DFT results

Zr5Ge3 on 3C-SiC(110) was studied in r2SCAN with HSE06 band edges (remark: this method failed its lab check), where its barrier height Φ_Bn equals 0.83 eV and its barrier height Φ_Bp equals 1.39 eV.
Within r2SCAN+rVV10 with HSE06 band edges, the LaAlO3(10−10) (rhombohedral perovskite type)/Sn(100) interface is found to have a barrier height Φ_Bn of 1.27 eV.
Within r2SCAN+rVV10 with HSE06 band edges, the BaF2(110) (fluorite type)/Sb(0001) interface is found to have a barrier height Φ_Bn of 4.79 eV.
Within r2SCAN with HSE06 band edges, the InP(001)/ErSi interface (remark: this method failed a lab check: a barrier's change between two contacts on one III–V crystal; this method failed a lab check: a barrier's change between two nitrides or other such compounds on Si or Ge; 4f levels left out) is found to have a barrier height Φ_Bn of 0.16 eV and a barrier height Φ_Bp of 1.18 eV.
Within r2SCAN with hybrid band edges, amorphous GaTaO4 on GaN (remark: a learned potential made the glass; this method failed a lab check: barrier for electrons) is found to have an electron injection barrier of 1.713 eV.
P6422 TaSi2(10-11) on I4/m Ga2Te5(100) was studied in r2SCAN+rVV10 with HSE06 band edges (remark: this method failed a lab check: a barrier's change between two metals on one substrate), where its barrier height Φ_Bn equals 0.90 eV and its barrier height Φ_Bp equals 0.59 eV.
the AlGaN2(000-1)/ZrSi2 interface was studied in r2SCAN with HSE06 band edges (remark: this method failed its lab check), where its barrier height Φ_Bn equals 1.60 eV and its barrier height Φ_Bp equals 2.58 eV.
Within r2SCAN+rVV10 with HSE06 band edges, TaB2(10-11) (P6/mmm)/InNbO4(110) (P2/c) (remark: this method failed a lab check: a barrier's change between two metals on one substrate) is found to have a barrier height Φ_Bn of 0.91 eV and a barrier height Φ_Bp of 3.96 eV.
WSi2(001) (I4/mmm)/BaTe(100) (Fm-3m) was studied in r2SCAN+rVV10 with HSE06 band edges (remark: this method failed a lab check: a barrier's change between two metals on one substrate), where its barrier height Φ_Bn equals 0.77 eV and its barrier height Φ_Bp equals 1.27 eV.
Within r2SCAN with HSE06 band edges, MoP on Ge(110) (remark: this method failed its lab check) is found to have a barrier height Φ_Bn of 0.51 eV and a barrier height Φ_Bp of 0.14 eV.
SrNbO3(100) (Pnma)/Si3Ge(112) (P-4m2) [diamond structure (110)] was studied in r2SCAN+rVV10 with HSE06 band edges (remark: this method failed a lab check: a barrier's change between two metals on one substrate), where its barrier height Φ_Bn equals 0.49 eV and its barrier height Φ_Bp equals 0.34 eV.
the TaC(100)–monolayer SnS interface was studied in r2SCAN+rVV10 with HSE06 band edges (remark: the sheet didn't stay whole; this method failed a lab check: a barrier's change between two contacts, against spectra), where its barrier height Φ_Bn equals 0.52 eV and its barrier height Φ_Bp equals 1.618 eV.
Within r2SCAN+rVV10 with HSE06 band edges, the KCl(110) (rock salt type)/Cu(001) interface is found to have a barrier height Φ_Bn of 2.41 eV.
Within r2SCAN with HSE06 band edges, TaIr3 on CdS(0001) (remark: this method failed its lab check) is found to have a barrier height Φ_Bn of 0.14 eV and a barrier height Φ_Bp of 2.03 eV.
Within r2SCAN with HSE06 band edges, Fe on GaP(110) (remark: this method failed a lab check: a barrier's change between two contacts on one III–V crystal; this method failed a lab check: a barrier's change between two nitrides or other such compounds on Si or Ge) is found to have a barrier height Φ_Bn of 1.09 eV and a barrier height Φ_Bp of 1.14 eV.
Within r2SCAN with HSE06 band edges, the ZnO(10-10)/Y2C interface (remark: this method failed its lab check) is found to have a barrier height Φ_Bn of -0.24 eV and a barrier height Φ_Bp of 2.74 eV.
Within r2SCAN+rVV10 with HSE06 band edges, the Al(100)–monolayer h-BN interface is found to have a barrier height Φ_Bn of 2.96 eV and a barrier height Φ_Bp of 2.661 eV.
Within r2SCAN+rVV10 with HSE06 band edges, the SiO2(001) (α-cristobalite structure)/Fe(110) interface is found to have a barrier height Φ_Bn of 3.15 eV.
Mg substituting for Ga at the NiAl(001)/GaAs(001) interface (2D concentration of 1.56×10¹⁴ atoms per cm²) was studied in r2SCAN (remark: a lone dopant may differ; an idealized interface; this method failed its lab check on Si and Ge), where its Schottky barrier height for electrons equals 0.56 eV and its Φ_Bp equals 0.40 eV.
the Ge(110)/Lu3Si5 interface was studied in r2SCAN with HSE06 band edges, where its barrier height Φ_Bn equals 0.37 eV and its barrier height Φ_Bp equals 0.29 eV.
Within r2SCAN+rVV10 with HSE06 band edges, the GeO2(110) (rutile structure)/Sb(0001) interface is found to have a barrier height Φ_Bn of 0.07 eV.
the Si(111)/CaSi interface, with Sn segregation was studied in r2SCAN with HSE06 band edges (remark: this method failed its lab check), where its barrier height Φ_Bn equals 0.75 eV and its barrier height Φ_Bp equals 0.36 eV.
ScPt(110) (Pm-3m)/In2Si2O7(110) (C2/m) was studied in r2SCAN+rVV10 with HSE06 band edges (remark: this method failed a lab check: a barrier's change between two metals on one substrate), where its barrier height Φ_Bn equals 0.70 eV and its barrier height Φ_Bp equals 4.07 eV.
Within r2SCAN+rVV10 with HSE06 band edges, TiB2(10-12) (P6/mmm)/CrN(100) (Fm-3m) (remark: this method failed a lab check: a barrier's change between two metals on one substrate) is found to have a barrier height Φ_Bn of 0.26 eV and a barrier height Φ_Bp of 1.36 eV.
the diamond(110)/TiCu2Al interface was studied in r2SCAN with HSE06 band edges (remark: this method failed its lab check), where its barrier height Φ_Bn equals 4.45 eV and its barrier height Φ_Bp equals 0.84 eV.
Within r2SCAN+rVV10 with HSE06 band edges, monolayer α-In2Se3 (tetrahedral In down) on Ru(10-10) (remark: the sheet didn't stay whole; this method failed a lab check: a barrier's change between two contacts, against spectra) is found to have a barrier height Φ_Bn of 0.334 eV and a barrier height Φ_Bp of 1.204 eV.
Within r2SCAN+rVV10 with HSE06 band edges, ZrGe(110) (Pnma)/Zn2V2O7(021) (C2/m) (remark: this method failed a lab check: a barrier's change between two metals on one substrate) is found to have a barrier height Φ_Bn of 0.27 eV and a barrier height Φ_Bp of 3.19 eV.
monolayer MoSi2N4 on CoSi2(111) was studied in r2SCAN+rVV10 with HSE06 band edges (remark: this method failed a lab check: a barrier's change between two contacts, against spectra), where its barrier height Φ_Bn equals 1.269 eV and its barrier height Φ_Bp equals 1.108 eV.
VPd3 on 6H-SiC(000-1) was studied in r2SCAN with HSE06 band edges (remark: this method failed its lab check), where its barrier height Φ_Bn equals 1.16 eV and its barrier height Φ_Bp equals 1.75 eV.
Within r2SCAN with HSE06 band edges, the GaAs(001)/ScPd2Ga interface (remark: this method failed its lab check) is found to have a barrier height Φ_Bn of 0.67 eV and a barrier height Φ_Bp of 0.55 eV.
NbIr3(100) (Pm-3m)/Cu2ZnGeTe4(001) (I-4) was studied in r2SCAN+rVV10 with HSE06 band edges (remark: this method failed a lab check: a barrier's change between two metals on one substrate), where its barrier height Φ_Bn equals 0.06 eV and its barrier height Φ_Bp equals 0.33 eV.
Within HSE06, W impurity at the Ti site of the TiN(001)/Si(001) heterointerface (2D concentration of 1.35×10¹⁴ atoms per cm²) (remark: this method puts another site lower; an idealized interface; the same calculation in r2SCAN failed its lab check) is found to have a Schottky barrier height for electrons of 0.65 eV and a Φ_Bp of 0.50 eV.